DFT results

r²SCAN ΔSCF on r²SCAN+rVV10 geometries predicts that a C atom (bonded to 3 H and O) of intact adsorbed MeOH on dried a-SiO2 with strained, exposed Si atoms and 1.4 free OH groups per nm² (0.69 nm⁻² coverage) (remark: its lab check passed, but had no case like this; one small patch, and a learned potential made the glass; the surface is metastable, as it has a lower form) has a C 1s binding energy (referenced to the vacuum level of the adsorbate-free surface, calibrated to one measured line) of 293.76 eV.
PBEsol ΔSCF on r²SCAN+rVV10 geometries predicts that a C atom (in C3CoNO4; bonded to O and Co; one of 3 alike) of reacted Co(CO)3(NO) (inserted into a surface Si-Si bond) on Si(100)-(2×1):H with H–Si–Si–H dimers (0.85 nm⁻² coverage) (remark: its lab check passed, but had no case like this; other products may be lower; less sure, as electrons probably drifted into a level that the hole pulls down) has a C 1s binding energy (referenced to the vacuum level of the adsorbate-free surface, calibrated to one measured line) of 291.49 eV.
r²SCAN ΔSCF on r²SCAN+rVV10 geometries predicts that a C atom (in C3H7ClSi; bonded to 3 H and C) of reacted Si(nPr)Cl3 (split into C3H7ClSi (on O and Ru) and 2 × Cl (on Ru)) on O-precovered Ru(0001) (0.25 ML, hcp sites, 2×2) (0.99 nm⁻² coverage) (remark: its lab check passed, but had no case like this; other products may be lower; the hole is probably overscreened in this small cell; a charge-transfer final state, so the main line may lie higher) has a BE(C 1s) relative to the Fermi edge with single-line experimental calibration of 284.58 eV.
r²SCAN ΔSCF on r²SCAN+rVV10 geometries predicts that a C atom (bonded to 2 H, C and Ga, and to Al of the surface) of intact adsorbed GaEt3 on bare, unpassivated (0001) surface of the α polymorph of Al2O3 (0.73 nm⁻² coverage) (remark: its lab check passed, but had no case like this; at best metastable, as a reacted form is lower) has a C 1s binding energy (referenced to the vacuum level of the adsorbate-free surface, calibrated to one measured line) of 289.34 eV.
r²SCAN ΔSCF on r²SCAN+rVV10 geometries gives a C atom (bonded to 3 H and Al, and to Ir of the surface) of intact adsorbed AlMe2(OiPr) on pristine Ir(111) (0.98 nm⁻² coverage) (remark: its lab check passed, but had no case like this; partly dissociated, with a bond stretched by over 18%) a BE(C 1s) relative to the Fermi edge with single-line experimental calibration of 283.60 eV.
PBEsol ΔSCF on r²SCAN+rVV10 geometries predicts that a C atom (bonded to O and Ru, and to Cu of the surface; one of 2 alike) of intact adsorbed tricarbonyl(1,3-cyclohexadiene)ruthenium on bare Cu(111) (coverage 1.14 per nm²) (remark: its lab check passed, but had no case like this; at best metastable, as a reacted form is lower) has a BE(C 1s) relative to the Fermi edge with single-line experimental calibration of 286.10 eV.
PBEsol ΔSCF on r²SCAN+rVV10 geometries gives a C atom (in C10H24MoN3; bonded to 3 H and N; one of 2 alike) of reacted Mo(NtBu)2(NMe2)2 (split into C10H24MoN3 (on Mo) and C2H6N (on Mo)) on pristine Mo(110) (0.65 nm⁻² coverage) (remark: its lab check passed, but had no case like this; other products may be lower) a BE(C 1s) relative to the Fermi edge with single-line experimental calibration of 285.39 eV.
HSE06 ΔSCF on r²SCAN+rVV10 geometries gives a C atom (bonded to 2 H and 2 C; one of 2 alike) of intact adsorbed trimethyl(pyrrolidino)silane on amorphous HfO2 with 6.7 OH groups/nm² (0.84 nm⁻² coverage) (remark: its lab check passed, but had no case like this; one small patch, and a learned potential made the glass) a C 1s binding energy (referenced to the vacuum level of the adsorbate-free surface, calibrated to one measured line) of 289.57 eV.
PBEsol ΔSCF on r²SCAN+rVV10 geometries gives a C atom (in CH3; bonded to 3 H, and to Si of the surface) of reacted AlHMe2 (split into CH4Al (on Ni and Si) and CH3 (on Si)) on NiSi(010) (clean surface, Pnma indexing, b = shortest axis) (0.89 nm⁻² coverage) (remark: its lab check passed, but had no case like this; the thin slab distorts; the surface is metastable, as it has a lower form; other products may be lower) a BE(C 1s) relative to the Fermi edge with single-line experimental calibration of 283.57 eV.
PBEsol ΔSCF on r²SCAN+rVV10 geometries predicts that a C atom (bonded to 3 C and Ru; one of 2 alike) of intact adsorbed Ru(EtCp)2 on clean m-ZrO2(-111) (0.75 nm⁻² coverage) (remark: its lab check passed, but had no case like this) has a C 1s binding energy (referenced to the vacuum level of the adsorbate-free surface, calibrated to one measured line) of 290.22 eV.
PBEsol ΔSCF on r²SCAN+rVV10 geometries gives a C atom (bonded to 3 H and C; C-C 1.53 Å; 0.6 Å above the adsorbate-free surface's top heavy atom) of intact adsorbed GaEt3 on clean a-InGaZnO4 slab (0.86 nm⁻² coverage) (remark: its lab check passed, but had no case like this; one small patch, and a learned potential made the glass; partly dissociated, with a bond stretched by over 18%; at best metastable, as a reacted form is lower) a C 1s binding energy (referenced to the vacuum level of the adsorbate-free surface, calibrated to one measured line) of 289.92 eV.